Calculated properties

the reaction cyclo[CH2CH2CH2CH2CH2CH]* → cyclo[CH2CH2CH2CH2CHCH]* + H* on Ru(10-15)
functional: r2SCAN+rVV10//rev-vdW-DF2
remark: not checked against measurements
energy change of the surface reaction, each species adsorbed on its own: -0.64 eV